DFT results

amorphous InGaZnO4 of low density (5.53 g/cm³), In atom (neighbours O at 2.12, 2.14, 2.16, 2.17 and 2.32 Å; nearest metal Zn at 3.07 Å; 5.14 Å from the defect) at an O vacancy with one H 2.6 Å away (charge 0; as H on metal; the missing O was bonded to 4 In; the metals nearest to the vacant site are In at 2.1 Å, In at 2.2 Å, In at 2.6 Å, In at 2.7 Å and Ga at 3.6 Å); LAK on r2SCAN geometries (remark: a learned potential made the glass; this form is never the stable one in HSE06); net s spin on the atom (in its PAW sphere) 0.000 electrons; net p spin on the atom (in its PAW sphere) -0.001 electrons; net d spin on the atom (in its PAW sphere) 0.000 electrons